Computed values

When Cu2LiF4 in Fd-3m is calculated with DFT (LDA), the formation energy is -2.0 eV/atom.
When dreyerite (bismuth vanadium tetraoxide) is calculated with DSH, the calculated smallest direct gap is 4.550 eV.